Computed values

formula  space group  case  theory  remark  result
monoclinic HfO2  P21/c  In on Hf's site next to interstitial Cu, charge 0, atom: O with 1 Cu at 2.05 Å, 3 Hf at 2.18 to 2.28 Å and 1 In at 2.31 Å, 2.1 Å from the defect  HSE06 ΔSCF on r2SCAN geometries  such values missed their lab check  core-level O 1s binding-energy shift (relative to the same site in the perfect crystal) 0.06 eV; core-level O 1s binding-energy shift (relative to the mean over O's sites in the perfect crystal) 0.32 eV
H-transfer step from adsorbed CHCHCHCHCHCH to the W(110) surface, CHCHCHCHCHCH* → CHCHCHCHCCH* + H*  -  -  rev-vdW-DF2  this method missed its lab check  activation barrier from the adsorbed reactant 0.14 eV
cubic AuAl$_{2}$  #225  suspended (110)-oriented film, 1.06 nm in thickness,, 5 atomic layers  PBEsol on rescaled r2SCAN geometries  this method missed its lab check on elements' work functions  work function 4.64 eV
H$_{2}$O on Mo(321) at an initial Cp coverage of 2.4 nm⁻²  -  1.67 nm² cell  r2SCAN+rVV10//rev-vdW-DF2  the same calculation in rev-vdW-DF2 missed its lab check on clean surfaces; the layer has a lower arrangement that the search missed; the clean surface's cell may differ in width  change in adsorption energy from the clean surface (positive if weaker) 0.26 eV